Simulation summary

formula	system	method	remark	result
single Ti atom on suspended single-layer GaSe with one V_Se in the top face	where it lands from above, in a periodic sheet of 63 atoms	r2SCAN+rVV10	-	highest filled level relative to the vacuum (on the atom's side) -5.04 eV; lowest empty level relative to the vacuum (on the atom's side) -4.00 eV
bare Cu(111) slab	HfCl4 adsorbed on a full inhibitor layer of acetylacetone (enol) (bound by Hacac → C5H7O2* + ½ H2; 2.7 per nm²), less one molecule per cell,, 1.48 nm² cell, gas at 10 Pa	transition-state theory on rev-vdW-DF2//r2SCAN+rVV10	not checked against measurements; its electronic state is in doubt; the inhibitors move aside, over an unknown barrier; with estimated vibrations	log10 of the equilibrium fractional coverage by the intact molecule, ignoring reactions (250 °C) 0.0
reaction Ir(EtCp)(cod)* → Ir(cyclo[CCH2CH2CHCHCH2CH2CH])(EtCp)* + H* on Ir(111) precovered with 5.6 NH per nm²	1.61 nm² cell, cod: 1,5-cyclooctadiene	harmonic transition-state theory on optB88-vdW//rev-vdW-DF2	the same calculation in rev-vdW-DF2 missed its lab check on clean surfaces' barriers; the layer has a lower arrangement that the search missed; the layer rearranges into a higher form than its reference, and a lower one may exist; the search may have missed a lower arrangement of the layer; may be too fast, as any rise to the separated fragments isn't counted	log10 of the forward rate constant in s⁻¹ (200 °C) -0.2; log10 of the forward rate constant in s⁻¹ (300 °C) 2.2; log10 of the forward rate constant in s⁻¹ (400 °C) 3.8
Rh(111) (clean surface)	Cl atom (bonded to Al) of intact adsorbed AlCl3, coverage 1.01 per nm²	r2SCAN+rVV10	at best metastable, as a reacted form is lower	bond length Cl-Al 2.11 Å; height above the adsorbate-free surface's top heavy atom 3.7 Å
w-aluminium nitride	C substitutional on Al, charge 0, spin 1/2, about Cs symmetry, nucleus: Al with 4 N at 1.87 to 2.00 Å, 3.08 Å from the atom with the most spin, mean of 2 alike	DD-PBE0 on HSE06 geometries	the isotropic part lacks core polarization	isotropic ²⁷Al hyperfine coupling a 20.2 MHz; axial ²⁷Al hyperfine coupling b (A∥ = a + 2b) 1.67 MHz
H-terminated Si(111) (one H per surface Si atom)	etch step (*Si)3Si• + BCl3(g) → (*Si)3SiCl + BCl2(g) (the dangling bond taking Cl from BCl3), 1.15 nm² cell	r2SCAN+rVV10	so low a frequency is only rough	lower bound on the transition state's imaginary frequency 198 cm-1
an O vacancy holding one H in amorphous InGaZnO4 of low density (5.24 g/cm³)	charge -1, with H bonded to Ga at 1.59 Å, Zn at 1.91 Å, and 2.64 Å from the nearest O	r²SCAN	a learned potential made the glass; this method's wavenumbers just missed their lab check	highest harmonic wavenumber of H 1780 cm-1; Bader charge of H -0.45 e
isolated Ta⁰–Tl⁰ atom pair	lowest electronic state found, head-on collision, by centre-of-mass energy	scalar-relativistic LDA	not checked against measurements; lacks spin-orbit coupling, which matters here	distance of closest approach (at 1 eV) 2.098 Å; distance of closest approach (at 3 eV) 1.988 Å; distance of closest approach (at 10 eV) 1.796 Å; distance of closest approach (at 30 eV) 1.556 Å; distance of closest approach (at 100 eV) 1.269 Å
the reaction Ru(C2H5)(CO)* → Ru(CO)* + C2H5* on Ru(0001)	-	rev-vdW-DF2	this method missed its lab check	activation barrier from the adsorbed reactant 0.59 eV
hydroxylated m-HfO2(-111) surface (OH coverage: 2.3 nm⁻² terminal, 2.3 nm⁻² bridging)	band of the O-H stretch of hydrogen-bonded OH bonded to two Hf (one mode per cell) at the reacting site before the step O-H* + ZnEt2 → O-ZnEt* + C2H6, 1.3 nm² cell	r2SCAN+rVV10	such values missed their lab check in r2SCAN+rVV10; rough for a hydrogen-bonded group	anharmonic wavenumber (Morse estimate) 2813 cm-1
m-phase HfO2 (P21/c) with a silicon content of 3.12% of all cations	stress-free, one quasi-random Hf31SiO64 cell	r2SCAN+rVV10	-	mean Born effective charge of Si 4.33 e; mean Born effective charge of Hf 5.12 e; mean Born effective charge of O -2.55 e
gas-phase reaction Ru(thd)2(CO)2 + NH3 → Ru(NH2)(thd)(CO)2 + Hthd	thd: 2,2,6,6-tetramethyl-3,5-heptanedionato	PBE0-D3(BJ)	-	magnitude of the transition state's imaginary frequency 162 cm-1; N-H distance in the transition state (breaking bond) 1.747 Å; Ru-O distance in the transition state (breaking bond) 2.230 Å; O-H distance in the transition state (forming bond) 1.032 Å; Ru-N distance in the transition state (forming bond) 2.040 Å